Simulation summary

Within TASK on r2SCAN geometries, MgZnO2 (Pmc21) with Hf on 6.25% of the Mg sites (1.3×10²¹ cm⁻³) (ordered alloy, periodic array of neutral dopants, at the undoped r2SCAN lattice, no spin-orbit coupling) (remark: not checked against measurements) is found to have a calculated undoped host band gap of 3.779 eV.
2H-MoSe₂ (P63/mmc) with 6.25% of the Se atoms replaced by Te (2.0×10²¹ cm⁻³) (layered bulk crystal, periodic neutral dopants, pristine r2SCAN+rVV10 cell, no SOC) was studied in TASK on r2SCAN+rVV10 geometries (remark: not checked against measurements), where its calculated undoped host band gap equals 1.223 eV and its energy separation of filled and empty bands in the doped crystal at the calculated k-points equals 1.153 eV.
CdTe (F-43m) at a substitutional Cu doping level of 4.5×10²⁰ cm⁻³ (Cd-site dopant fraction x = 3.12%) (ordered neutral dopants, r2SCAN+rVV10 lattice parameters of the pristine host, spin-orbit coupling neglected) was studied in TASK on r2SCAN geometries (remark: not checked against measurements), where its calculated undoped host band gap equals 1.994 eV.
anatase TiO₂ (I41/amd) doped with Ta on 6.25% of the Ti sites (1.8×10²¹ cm⁻³) (periodically doped with neutral impurities, r2SCAN cell parameters from before doping, excluding SOC) was studied in r2SCAN meta-GGA (remark: not checked against measurements), where its calculated undoped host band gap equals 2.548 eV.